Crystal & Symmetry & Theory & Remark & Result \\
\hline
BiNb3P6O24 & R3, rhombohedral & DFT-r2SCAN & - & hole effective mass in the ab plane 19 m_0; hole effective mass along c 23 m_0 \\
ZnGa2Te3S & P1 & r2SCAN+rVV10 & - & Ga–S nearest-neighbor distance 2.32 Å; Zn–S nearest-neighbor distance 2.36 Å; Ga–Te nearest-neighbor distance 2.61 Å \\
Cu2SrGeSe4 & Pmn21, orthorhombic & r2SCAN+rVV10 & - & Ge–Se nearest-neighbor distance 2.35 Å; Cu–Se nearest-neighbor distance 2.42 Å; Sr–Se nearest-neighbor distance 2.98 Å \\
SnPbCa2Te4 & I4/mmm, tetragonal & r2SCAN+rVV10 & - & volume per atom 32.6 Å^3/atom \\
Al3CrTa2 & R-3m, rhombohedral & DFT-r2SCAN & - & imaginary dielectric function ε2 (interband only) at 3 eV 15; imaginary dielectric function ε2 (interband only) at 5 eV 8.8 \\
PbAgF6 & P-1, triclinic & r2SCAN shifted to the HSE06 gap & - & long-wavelength refractive index 1.71; high-frequency dielectric constant ε∞ 2.94; refractive index at 589 nm 1.79; long-wavelength birefringence 0.130; birefringence value (Δn) at λ = 589 nm 0.165; V-number 8.4 \\
AuPr2P2O & C2/m, monoclinic & DFT-r2SCAN & - & absorptance averaged over the solar spectrum in the opaque limit 63 %; daylight transmittance of a 10 nm film 39 %; hyperbolic window width 0.00 eV; average interband ε₂ between 800 and 2500 nm 5.9 \\
C24H31BN9Tl & R3m, rhombohedral & r2SCAN + spin-orbit coupling & - & VB spin splitting 0.00 meV; SOC-induced conduction-band spin splitting 0.00 meV \\
Pd3NiBa2Sb4 & P-4m2, tetragonal & DFT-r2SCAN & - & average net Bader charge per Ba atom 1.29 e; average net Bader charge per Ni atom -0.17 e; average net Bader charge per Pd atom -0.63 e; average net Bader charge per Sb atom -0.13 e \\
Zn2NbTi5 & I4/mmm, tetragonal & DFT-r2SCAN & - & unscreened free-electron (Drude) plasma energy 3.44 eV; lowest bare plasma energy over all polarisations 2.48 eV; lowest plasmon energy 17.13 eV; absorptance averaged over the solar spectrum in the opaque limit 42 %; daylight transmittance of a 10 nm film 21 %; hyperbolic window width 0.00 eV \\
FeNb3Ta2 & Cmmm, orthorhombic & DFT-r2SCAN & - & elastic shear modulus 49.0 GPa; E 135 GPa; Poisson's ratio σ 0.37; density 11.4 g/cc; K 175 GPa; elastic anisotropy index Aᵁ 0.75 \\
CuPd2Sr2 & C2/c, monoclinic & DFT-r2SCAN & - & ρλ along the worst axis 31.1 ×10⁻¹⁶ Ω m² \\
Y6C2AsSe3 & C2/m, monoclinic & DFT-r2SCAN & - & principal EFG component Vzz at the C site -0.42 ×10²¹ V/m²; EFG asymmetry (C) 0.31; principal EFG component Vzz at the As site -1.43 ×10²¹ V/m²; EFG asymmetry (As) 0.61; absolute value of the nuclear quadrupole coupling constant of arsenic 10.7 MHz; highest ν_NQR(As) 5.68 MHz \\
MoNbTi2 & Cmcm, orthorhombic & DFT-r2SCAN & metallic, and in good metals electrons carry most of the heat & K/G 4.59; speed of sound (longitudinal) 5.31 km/s; vt 2.18 km/s; Debye velocity 2.47 km/s; T_Debye 287 K; κL,min 0.82 W/m-K \\
Rh3Er2Si & R-3m, rhombohedral & DFT-r2SCAN & - & hyperbolic window width 0.00 eV; average interband ε₂ between 800 and 2500 nm 33 \\
CoTlLiF6 & P42nm, tetragonal & r2SCAN+U shifted to the HSE06 gap & - & calculated absorption edge offset above Eg 0.55 eV; direct optical absorption onset E_onset at 10 μm⁻¹ 4.70 eV; direct-transition absorption coefficient α(589 nm) 0.00 per μm; ideal PCE at 0.5 μm absorber thickness (direct transitions only) 4.4 % \\
PuY3Rb3O8 & R-3m, rhombohedral & r2SCAN+U & - & average net Bader charge per Rb atom 0.83 e; average net Bader charge per Y atom 2.19 e; average net Bader charge per Pu atom 2.33 e; average net Bader charge per O atom -1.42 e \\
Al2TeS2 & I41md, tetragonal & r2SCAN+rVV10 & - & electron DOS mass mde 0.52 m_0; 300 K effective density of conduction-band states NC 9.4e+18 cm^-3; energy of the next conduction band above the lowest one 0.24 eV; hole effective mass 2.4 m_0; m*_DOS,h 8.6 m_0; Nv at 300 K 6.3e+20 cm^-3 \\
Ta9Co2Se6 & P-62m, hexagonal & DFT-r2SCAN & - & volume per atom 19.0 Å^3/atom \\
HfRuSi2 & Immm & DFT-r2SCAN & - & calculated E_gap 0.00 eV \\
Fe3Sr3N5 & P-1, triclinic & DFT-r2SCAN & - & bulk modulus 101 GPa \\
Pt2LaP2 & I4/mmm, tetragonal & DFT-r2SCAN & - & DOS(EF) (with SOC) 0.17 per eV per atom; E_coh with spin-orbit coupling 5.31 eV/atom \\
Tl4TeBr2 & I-42d, tetragonal & r2SCAN+rVV10 & - & energy spacing of the two uppermost valence bands 0.00 eV \\
YFrS4 & P4/nbm, tetragonal & r2SCAN+rVV10 & - & principal EFG component Vzz at the Fr site -34.4 ×10²¹ V/m²; EFG asymmetry (Fr) 0.00; principal EFG component Vzz at the Y site 2.12 ×10²¹ V/m²; EFG asymmetry (Y) 0.00; principal EFG component Vzz at the S site 25.7 ×10²¹ V/m²; EFG asymmetry (S) 0.05 \\
Al3NiHf2 & R-3m, rhombohedral & DFT-r2SCAN & - & enthalpy of formation -0.59 eV/atom \\
La2MgGa7 & P-4m2 & DFT-r2SCAN & - & principal EFG component Vzz at the La site 5.39 ×10²¹ V/m²; EFG asymmetry (La) 0.66; absolute value of the nuclear quadrupole coupling constant of lanthanum 26.9 MHz; highest ν_NQR(La) 5.49 MHz; principal EFG component Vzz at the Mg site -1.49 ×10²¹ V/m²; EFG asymmetry (Mg) 0.00 \\
BiP4O12 & C2/c, monoclinic & DFT-r2SCAN & - & elastic shear modulus 35.0 GPa; E 82.1 GPa; Poisson's ratio σ 0.17; density 4.00 g/cc; K 41.0 GPa; elastic anisotropy index Aᵁ 0.51 \\
Mn2PtTe6 & P-31m & r2SCAN+rVV10 & - & volume per atom 26.1 Å^3/atom \\
MnGeTeO6 & P312 & r2SCAN+U & - & calculated E_gap 2.24 eV \\
Mg8Ir2Zn & C2/m & DFT-r2SCAN & - & elastic stiffness C44 46.0 GPa; elastic stiffness C55 15.6 GPa; elastic stiffness C66 50.0 GPa; elastic stiffness C15 -14.5 GPa; elastic stiffness C25 5.9 GPa; elastic stiffness C35 0.3 GPa \\
C18H16ClNO & P21 & DFT-r2SCAN & - & band gap Eg neglecting spin-orbit coupling (r2SCAN) 3.40 eV \\
In4CuNi & P4/mmm, tetragonal & DFT-r2SCAN & metallic, and in good metals electrons carry most of the heat & Wiedemann–Franz electronic thermal conductivity at 300 K 140 W/m-K; K/G 2.13; speed of sound (longitudinal) 4.08 km/s; vt 2.19 km/s; Debye velocity 2.45 km/s; T_Debye 268 K; κL,min 0.64 W/m-K \\